Computed values

* monoclinic HfCoNiSi2 (010) surface (C2/m, #12), film 7.4 angstroms in thickness: WC work function 4.47 eV
* trigonal Mg3SbBi (P3m1, #156), -0.8% biaxial strain in the (0001) plane: DFT-HSE06 calculated largest gap near EF 0.690 eV, calculated occupied-unoccupied gap 0.690 eV
* Sc4Al3GaO12 (R3): DFT-PBEsol V/N 10.2 Å3/atom
* Suzuki-type Li6MgCl8 (Fm-3m, #225), neutral chlorine-site vacancy (5-fold site), supercell size: 30 atoms: DFT-PBEsol total magnetization of the cell 1 Bohr magnetons, maximum local spin moment 0.053 Bohr magnetons